Simulation summary

formula, symmetry, experiment, method, remark, net magnetic moment [μB per atom]
cubic LaCuS2, Pa-3, -, r2SCAN meta-GGA, -, 0.00
cubic NaThReH6, F-43m, -, r2SCAN meta-GGA, -, 0.00
RbInO2, R-3m, -, r2SCANh, -, 0.00
tetragonal BaGeF6, P4_2/mcm, -, r2SCAN meta-GGA, -, 0.00
LiAsTeS, P21/m, -, r2SCAN+D4, -, 0.00
monoclinic Cs3Co4O8, P2, -, r2SCAN+U, -, 0.07
rhombohedral BaSr2V2O8, R-3m, -, r2SCAN meta-GGA, -, 0.00
Ba4SnS5, I4, -, r2SCAN+rVV10, -, 0.00
triclinic Si3Br2Cl5, P-1, -, r2SCAN+D4, -, 0.00
orthorhombic LiCr7O8, Immm, -, r2SCAN+U, the magnetic order is undecided, 0.19
rhombohedral Ba2LaTaO6, R-3, -, r2SCAN meta-GGA, -, 0.00
trigonal Ni4Mn5F18, P321, -, r2SCAN+U, -, 0.04
tetragonal CuCd2InSe4, I-42m, -, HSEsol, -, 0.00
cubic CsInBr3, Fm-3m, -, r2SCAN+rVV10, -, 0.00
orthorhombic TmFeO3, Pnma, -, r2SCAN meta-GGA, 4f moments left out, 0.00
monoclinic Rb4RuO5, C2, -, HSE06 hybrid DFT, -, 0.00
V3TeBr7, P3m1, -, r2SCAN+rVV10, -, 0.55
tetragonal Cs2HgPdCl6, P4/mmm, -, r2SCAN+rVV10, -, 0.00
La2NiN2, I4/mmm, -, r2SCAN meta-GGA, -, 0.00
Ca2TiO4, Fd-3m, -, HSE06 hybrid DFT, -, 0.00
rhombohedral B7O9F3, R3, -, GGA-PBE, -, 0.00
monoclinic Ag6W4S11, P2_1/m, -, r2SCAN meta-GGA, -, 0.00
orthorhombic Mg2FeH4, Cmcm, -, r2SCAN+rVV10, -, 0.00
trigonal Fe2Mo3N6, P-31m, -, r2SCAN meta-GGA, the magnetic order is undecided, 0.42
alpha-OsP4, P21/c, -, r2SCAN meta-GGA, -, 0.00
monoclinic Y2ZnMnO6, P2_1/c, -, r2SCAN+U, -, 0.30
trigonal LiHgZr2Te4, P-3m1, -, r2SCAN meta-GGA, -, 0.00
tetragonal Bi2O3, P4/nmm, -, optB86b-vdW, -, 0.00
tetragonal spinel CoV2O4, -, "CoV2O4 (spinel, Fd-3m): saturation moment per atom = 0.19 μB (4.2 K)", r2SCAN+U, -, 0.14
orthorhombic CrSbO4, Cmmm, -, r2SCAN meta-GGA, -, 0.00
tetragonal NH4FeCl4, I4_1/a, -, r2SCAN+rVV10, -, 0.00
GdFe2Si2, I4/mmm, -, r2SCAN+rVV10, -, 2.41